DFT results

With r²SCAN+rVV10, we obtain for Mo(CO)6 on unpassivated, bare Mo(110) (coverage 0.89 per nm², intact) (remark: partly dissociated, with a bond stretched by over 18%) an adsorbate charge state from Bader charge analysis (net charge, electron gain negative) of -3.18 e and a change in work function on adsorption (ΔΦ) of 0.32 eV.